First-principles data

Calculations on ordered YInSe1.5S1.5 (P1) with DFT (r2SCAN) yield an electron effective mass of 0.38 m_e.
Calculations on ordered Sn2.5Ge0.5C2 (I-4) with DFT (PBEsol) yield an electron effective mass of 0.03 m_e.
Calculations on YLiO2 (P63/mmc) with MS-PBEl yield an electron effective mass of 0.52 m_e.
With TASK, we obtain for CaSrSi (F-43m) an electron effective mass of 0.54 m_e.
Calculations on PbMg4SeTe4 (I4/mmm) with HISS yield an electron effective mass of 0.27 m_e.
With DFT (PBEsol), we obtain for CsY2TlS4 (P-6m2) an electron effective mass of 0.73 m_e.
With TASK, we obtain for Ba3La4S9 (R3) an electron effective mass of 1.27 m_e.
Calculations on AgSeO3 (P21/m) with mBEEF yield an electron effective mass of 1.76 m_e.
With DFT (PBEsol), we obtain for Ga2Si2S3O3 (P1) an electron effective mass of 0.56 m_e.
With DFT-LDA, we obtain for Cd2Zn4Se4STe (P1) an electron effective mass of 0.08 m_e.
Calculations on Sn4S3O3 (Cm) with rVV10 yield an electron effective mass of 0.85 m_e.
Calculations on Be2C3 (Pnnm) with DFT (r2SCAN) yield an electron effective mass of 0.35 m_e.
Calculations on ordered CaCd0.5Zn0.5SeS (C2) with DFT (r2SCAN) yield an electron effective mass of 0.24 m_e.
With HSE06+D3(BJ), we obtain for Hf2SnS6 (C2/m) an electron effective mass of 0.54 m_e.
With TASK, we obtain for Hf2H4Se3S (Cm) an electron effective mass of 0.60 m_e.
Calculations on KBaAs (F-43m) with r2SCAN-L yield an electron effective mass of 0.25 m_e.